Calculated properties

TaN [Fm-3m], free-standing 0.42 nm diameter [111] nanowire, 10 atoms per repeat, as Ta5N5, 300 K, current along the wire / PBEsol on rescaled r²SCAN geometries (remark: not checked against measurements; gapped, so only thermal carriers conduct and the value is very unsure) / ballistic conductance: 0.0003 G₀ / ballistic conductance per cross-sectional area: 0.0002 ×10¹⁵ S/m² / ratio to the bulk's ballistic conductance per area: 0.0001 / ratio to the bulk's conductivity (at the same constant relaxation time): 0.000
p(2×2)-O/Ir(111) (0.25 ML, fcc hollow), Ti atom (bonded to 4 O, and to O of the surface) of intact adsorbed Ti(OMe)4, surface coverage 0.98 nm⁻² / r²SCAN+rVV10 (remark: a bond of the surface opens) / shortest bond length Ti-O: 1.80 Å / longest bond length Ti-O: 2.08 Å / bond length Ti-O (to the surface): 1.76 Å / height above the adsorbate-free surface's top heavy atom: 1.4 Å
amorphous 2:3:1 indium-gallium-zinc oxide, O atom (neighbours Ga at 1.87 Å (which has 4 O), Ga at 1.94 Å (5 O), In at 2.29 Å (6 O)), defect-free, melt-quenched sample 5 / r²SCAN ΔSCF (remark: not checked against measurements; a learned potential made the glass) / core-level O 1s binding-energy shift (relative to its element's mean in the defect-free film): -0.22 eV
cubic Al [Fm-3m], P trapped at a vacancy / r2SCAN (remark: not checked against measurements) / log10 of the vacancies per host atom needed to trap half of the P (100 °C): -37.9 / log10 of the vacancies per host atom needed to trap half of the P (400 °C): -21.4 / log10 of the vacancies per host atom needed to trap half of the P (800 °C): -13.8
amorphous In-Ga mixed oxide with a molar In-to-Ga ratio of 1:1, O atom (bonded to 3 In and 1 Ga; 3.93 Å from the defect) at interstitial H (charge +1; as a hydroxyl; nearest metals In at 2.5 Å, Ga at 2.5 Å, Ga at 2.7 Å, Ga at 3.1 Å and Ga at 3.1 Å) / r2SCAN (remark: such values missed their lab check; a learned potential made the glass; includes a lasting rearrangement of the glass) / quadrupole coupling C_Q of ¹⁷O: -1.73 MHz / field-gradient asymmetry η: 0.26
a single Pd adatom at an A step (with a square microfacet) of Cu(111) / RPBE (remark: the same calculation in r2SCAN+rVV10 missed its lab check on barriers) / hopping barrier on the upper terrace: 0.051 eV / hopping barrier along the step's foot: 0.341 eV / barrier for descending the step by a hop, from its upper edge: 0.675 eV / Ehrlich-Schwoebel barrier by a hop (descent saddle less terrace saddle): 0.586 eV / barrier for descending the step by exchange, from its upper edge: 0.273 eV / Ehrlich-Schwoebel barrier by exchange (descent saddle less terrace saddle): 0.184 eV
bixbyite In2O3 [Ia-3], Co on In's site, charge -1, spin 3/2, on the In site with 6 O at a mean 2.19 Å, about C2 symmetry, nucleus: Co with 6 O at 2.09 to 2.24 Å, part of the defect and with the most spin / r²SCAN on HSE06 geometries (remark: transition-metal guests' couplings missed their lab check; the orbital term is left out, and may be large; in a test radical the isotropic part was over 25% off the all-electron value) / isotropic ⁵⁹Co hyperfine coupling a: -140 MHz / axial ⁵⁹Co hyperfine coupling b (A∥ = a + 2b): -8.00 MHz
amorphous 4:1:1 indium-gallium-zinc oxide, O atom (of those within 4 Å) whose 1s level changes most at an O vacancy (charge 0) / r²SCAN with a full core hole (remark: such values missed their lab check; a learned potential made the glass; some sites may ionize in a larger cell; some sites aren't minima in HSE06; some sites include a lasting rearrangement of the glass) / scatter (1σ) of the centroid of the O K-edge absorption (over 25 sites): 0.27 eV / centroid of the O K-edge absorption (over 528 to 548 eV, with 1 eV broadening, calibrated to ZnO's measured peak, mean over the 4 sites where it's bonded to 2 In and 1 Ga): 538.39 eV / centroid of the O K-edge absorption (over 528 to 548 eV, with 1 eV broadening, calibrated to ZnO's measured peak, mean over the 3 sites where it's bonded to 2 In and 1 Zn): 538.40 eV / centroid of the O K-edge absorption (over 528 to 548 eV, with 1 eV broadening, calibrated to ZnO's measured peak, mean over the 3 sites where it's bonded to 3 In): 538.29 eV / centroid of the O K-edge absorption (over 528 to 548 eV, with 1 eV broadening, calibrated to ZnO's measured peak, mean over the 3 sites where it's bonded to 3 In and 1 Zn): 538.33 eV / centroid of the O K-edge absorption (over 528 to 548 eV, with 1 eV broadening, calibrated to ZnO's measured peak, mean over the 6 sites where it's bonded to 4 In): 538.10 eV
Si(100)-(2×1) surface with every surface dimer terminated by one F per atom, etch step (*Si)2(*SiF)GeF + F(g) → (*Si)(*SiF)GeF2 + *Si• (F• breaking the Ge-Si back bond, from the Ge side; Ge in place of the reacting Si atom), periodic surface cell, 1.18 nm² in area / RPBE//r²SCAN+rVV10 (remark: not checked against measurements; its electronic state is in doubt) / reaction energy (from the separated reactants to the product): -2.61 eV
gaseous NbCl5(OMe2), name: pentachloro(dimethyl ether)niobium / ωB97X-D3(BJ) / shortest Nb-Cl distance (center to ligand): 2.239 Å / longest Nb-Cl distance (center to ligand): 2.313 Å / Nb-O distance: 2.308 Å / smallest Cl-Nb-Cl angle: 88 degrees / largest Cl-Nb-Cl angle: 166 degrees / smallest Cl-Nb-O angle: 82 degrees
4H-SiC, Al_C center, C(k) site, total magnetization 1 μ_B (q = +4) and 2 μ_B (q = +3) / r2SCAN (remark: it has rearranged away from the named sites; the spin is unsure; a lower electronic state was found; one vibration describes it poorly; one charge would lose its carrier to a band; from an extrapolated curve; such values missed their lab check) / Huang Rhys factor (charge +4, from the geometry of charge +3): 19
HfZrO4 [Pc], La_Hf–La_Zr pair, polar orthorhombic phase, Hf and Zr in alternate (001) planes, charge 0, atom: O with 1 Hf at 2.06 Å, 1 Zr at 2.06 Å and 2 La at 2.42 to 2.43 Å, 2.4 Å from the defect / r²SCAN ΔSCF (remark: such values missed their lab check) / core-level O 1s binding-energy shift (relative to the same site in the perfect crystal): -0.45 eV / core-level O 1s binding-energy shift (relative to the mean over O's sites in the perfect crystal): -0.22 eV / initial-state part of the O 1s shift (relative to the same site in the perfect crystal): -0.43 eV / final-state (screening) part of the O 1s shift (relative to the same site in the perfect crystal): -0.02 eV
hydroxylated w-ZnO(0001) with a bridging OH coverage of 5.6 nm⁻², surface Zn atom (bonded to 4 O; 1.3 Å below the adsorbate-free surface's top heavy atom; Zn-O 1.93 to 2.02 Å) beside reacted SiH4 (split into SiH3 (on O) and H (on Zn)), surface coverage 0.92 nm⁻² / PBEsol ΔSCF on r²SCAN+rVV10 geometries (remark: its lab check passed, but had no case like this; the slab has an unscreened polarization field; the slab's own field lowers the top's lines by roughly 0.2 eV against the substrate's; other products may be lower) / core-level Zn 2p3/2 binding-energy shift (relative to the substrate's own line): 0.03 eV
rutile TiO2 [P4_2/mnm], Os_Ti center, charge +2, spin 1, about C2h symmetry, nucleus: Ti with 6 O at 1.92 to 2.01 Å, 3.6 Å from the atom with the most spin, mean of 2 alike / DD-PBE0 on HSE06 geometries / net spin on the atom (in its Voronoi cell): 0.012 electrons
amorphous-phase Hf2Si2O5N2, reaction Si-N + H2 → Si-H + H-N of one molecule with one Si-N bond, at one 1.74 Å bond picked as typical, with the attacked Si bonded to 1 O and 3 N, and the leaving N to 2 Si and 1 Hf at angles of 91° and 138° to the bond / r²SCAN+rVV10 (remark: not checked against measurements; a learned potential made the glass; the search is unsure in glasses with a metal) / energy of the molecule beside the bond before it reacts (relative to the free gas and the empty glass): -0.23 eV
triclinic Ge4SeS3 [P-1], Au_Ge center, chemically ordered alloy, 2i lattice site, coordination shell of 2 S and 1 Se with mean radius 2.48 Å / r²SCAN+rVV10 with HSE06 band edges (remark: a further charge may be stable; this method missed its lab check) / highest stable charge: 1 e / lowest stable charge: -3 e
orthorhombic Hf0.5Zr0.5O2 between TiN(111) electrodes with 5.6 more O per nm², Hf atom (bonded to 6 O at 2.00 to 2.28 Å; 2.1 Å from the defect's centre; 2.8 Å into the orthorhombic Hf0.5Zr0.5O2 from the electrode's outer plane that the polarization points towards) at an O vacancy (3.9 Å into the orthorhombic Hf0.5Zr0.5O2 from the electrode's outer plane that the polarization points towards) in a stack / r²SCAN ΔSCF (remark: atoms' shifts narrowly missed their lab check; one small model of the interface; the oxide has a head-to-head domain wall; a final state screened by an electron from the metal, up to 1 eV under the poorly screened one; the oxide's binding energies are probably too high) / difference of the Hf 4f binding energy from that of gaseous HfF4 (the solid's counted from the Fermi level, and the gas's from the vacuum level): -8.79 eV
cubic Al3Sc [Pm-3m], randomly placed P atoms on Al sites, defect-to-lattice-site ratio 12.0:100, corresponding to 16% of the aluminum positions / PBEsol / root-mean-square displacement of the atoms from their lattice sites: 0.18 Å / largest principal strain against the perfect crystal at equal volume (in any cell, uncertain by up to 2 points): 1.7 %
tetragonal Ta4N3 [I4/mmm], Cr_i center, ordered-vacancy NaCl-type structure / r2SCAN (remark: not checked against measurements; the ideal crystal is unstable in this method) / solution energy (against bulk Cr): 6.28 eV
amorphous Ga-Zn mixed oxide with a molar Ga-to-Zn ratio of 5:1, O atom (bonded to 3 Ga at 1.80 to 2.05 Å), defect-free, melt-quenched sample 3 / HSE06 on r²SCAN geometries (remark: such values missed their lab check; a learned potential made the glass) / quadrupole coupling C_Q of ¹⁷O: 4.83 MHz
reaction Cu(P(CH3)3)(acac)(g) + [AlI3]2(g) + 2 H2(g) → CuAl(s) + Al(acac)I2(g) + P(CH3)3(g) + 4 HI(g), acac: acetylacetonate / RPBE//rev-vdW-DF2 (remark: this method missed its lab check, putting depositions too far uphill) / electronic reaction energy: 1.69 eV / reaction free energy with each gas at 1 bar (200 °C): 0.21 eV / reaction free energy with each gas at 1 bar (300 °C): -0.06 eV / reaction free energy with each gas at 1 bar (400 °C): -0.32 eV
Mn-doped rocksalt ZnO with 16.7% of the cation sites substituted, cell and ions relaxed to zero stress, single Zn40Mn8O48 SQS cell / LDA (remark: the same calculation in r2SCAN+rVV10 missed its lab check; a structure has almost no gap, so the k-mesh may be too coarse) / energy relative to the wurtzite phase: 185.8 meV per formula unit
theta-Al2O3 [C2/m], Si_Al–Si_Al pair, charge +1, spin 1/2, on the Al site with 4 O at a mean 1.77 Å and the Al site with 4 O at a mean 1.77 Å, about Cs symmetry, nucleus: Al with 6 O at 1.86 to 2.06 Å, 3.43 Å from the atom with the most spin, mean of 2 alike / HSE06 (remark: this charge is never the stable one; the isotropic part lacks core polarization) / isotropic ²⁷Al hyperfine coupling a: 19.5 MHz / axial ²⁷Al hyperfine coupling b (A∥ = a + 2b): 1.33 MHz
the reaction Si2H6* → SiH3SiH2* + H* on Si-terminated PtSi(011) (axes b < a < c) precovered with 3.8 CH3 per nm², 1.58 nm² cell / r²SCAN+rVV10//rev-vdW-DF2 (remark: the same calculation in rev-vdW-DF2 missed its lab check on clean surfaces' barriers; any barrier to entering the layer is left out) / energy of the transition state relative to the gas-phase reactant: -0.21 eV
2H-MoSe2 (space group P63/mmc) with Cl replacing 2.08% of the Se atoms (6.7×10²⁰ cm⁻³), bulk van der Waals crystal, ordered neutral dopants, lattice fixed at undoped-host r2SCAN+rVV10 values, 3m site / r²SCAN on r²SCAN+rVV10 geometries (remark: not checked against measurements; another form is close in energy, and other methods may prefer it) / change from spin-orbit coupling in the Fermi level's depth in the band (undoped host with as many electrons in rigid bands): -0.001 eV
trigonal Ta2C [P-3m1], dissolved Rh, rich limits from the elemental reference phases or the onset of spontaneous vacancy formation, neglecting secondary compound phases / r2SCAN (remark: this method missed its lab check) / equilibrium activation energy of diffusion by Ta vacancies, from its most stable site (Ta-rich): 8.02 eV / equilibrium activation energy of diffusion by Ta vacancies, from its most stable site (C-rich): 6.93 eV
reaction Si2H6* → SiH3SiH2* + H* on Co/Si-terminated CoSi(100) precovered with 1.9 (Cp) per nm², slab area 1.56 × 10⁻¹⁴ cm² per cell / harmonic transition-state theory on r²SCAN+rVV10//rev-vdW-DF2 (remark: the same calculation in rev-vdW-DF2 missed its lab check on clean surfaces' barriers; it may split as it lands; the slab's lower magnetic state isn't used) / log10 of the forward rate constant in s⁻¹ (200 °C): 11.5 / log10 of the forward rate constant in s⁻¹ (300 °C): 11.8 / log10 of the forward rate constant in s⁻¹ (400 °C): 12.0
wurtzite Al0.67Sc0.33N(0001) capacitor with short-circuited Pt(111) electrodes, 8 cation planes thick, ordered alloy with zigzag chains of the rarer cation, fcc Pt strained to fit the film, abrupt single-domain model, polarized from bottom to top, with one added H atom in the layer of cation plane 6 from the bottom, one per 55 Å², neutral cell, planes counted from the interface that the polarization points away from / r²SCAN+rVV10 (remark: not checked against measurements) / mean cation Bader charge in cation plane 1: 2.23 e / mean cation Bader charge in cation plane 2: 2.23 e / mean cation Bader charge in cation plane 3: 2.23 e / mean cation Bader charge in cation plane 4: 2.23 e / mean cation Bader charge in cation plane 5: 2.23 e / mean cation Bader charge in cation plane 6: 2.23 e
MoO2I2 adsorbed on Mo(321) precovered with 16.2 B per nm², 1.11 nm² cell / optB88-vdW//rev-vdW-DF2 (remark: the same calculation in rev-vdW-DF2 missed its lab check on clean surfaces; it may split as it lands; the search may have missed a lower arrangement of the layer; the clean surface was searched harder than the layer) / change in adsorption energy from the clean surface (positive if weaker): 3.26 eV
tetragonal rutile SnO2, Ag_Sn center, charge 0, spin 1/2, about C2h symmetry, nucleus: O with 1 Ag at 2.02 Å and 2 Sn at 2.08 Å, 2.02 Å from the atom with the most spin, mean of 2 alike / PBEsol on HSE06 geometries / isotropic ¹⁷O hyperfine coupling a: -19.5 MHz / axial ¹⁷O hyperfine coupling b (A∥ = a + 2b): -5.54 MHz / quadrupole coupling eQVzz/h of ¹⁷O: 8.98 MHz / net spin on the atom (in its Voronoi cell): 0.033 electrons
aqueous conversion of [Ce(C2H4O7P2)(H2O)4]⁻ (roughly pentagonal bipyramidal, doublet, ligand bound by 3 phosphoryl O, protonated at alcohol O) to [Ce(C2H5O7P2)(OH)(H2O)3]⁻ (octahedral, doublet, ligand bound by 2 phosphoryl O, protonated at alcohol O and phosphoryl O), balanced by liquid water; ligand, in any protonation state: 1-hydroxyethane-1,1-diphosphonate / r²SCAN-D4/SMD//B3LYP-D4 with no outer waters (remark: not checked against measurements; Ce's f orbital was held fixed, which can move it by several kJ/mol) / standard Gibbs energy change at 25 °C: 9.1 kJ/mol
Fd-3m diamond doped to a level of 1.4×10²¹/cm³ by replacing 0.781% of its C with Sn, neutral dopants on a regular lattice, r2SCAN cell of the dopant-free crystal, SOC off / HSE06 on r²SCAN geometries (remark: not checked against measurements) / shift of the valence band edge on doping (aligned at the host's cores): 0.416 eV / spectral weight kept by the valence band edge: 59 % / share of the valence band edge on Sn: 14 % / shift of the conduction band edge on doping (aligned at the host's cores): -0.017 eV / spectral weight kept by the conduction band edge: 96 % / share of the conduction band edge on Sn: 2.7 %